Simulation summary

We ran PBEsol, on the structure from r²SCAN, of the electrons alone on CsLuF4 (Cmcm) and found that its refractive index in PBEsol is 1.471 and its birefringence in PBEsol is 0.008.
We ran PBEsol, on the structure from HSE06, of the electrons alone, at long wavelengths on K2 O9 Si3 Ti1 (P63/m, no. 176) and found that its refractive index in PBEsol is 1.784 and its birefringence in PBEsol is 0.101.
When ScOI (P21/c) is calculated with PBEsol, on the structure from r²SCAN+D4, of the electrons alone, the refractive index in PBEsol is 2.243 and the birefringence in PBEsol is 0.266.
We ran PBEsol, on the structure from r²SCAN+rVV10, of the electrons alone, at long wavelengths on Li1 O3 V1 (C2/m, no. 12) and found that its refractive index in PBEsol is 2.148 and its birefringence in PBEsol is 0.497.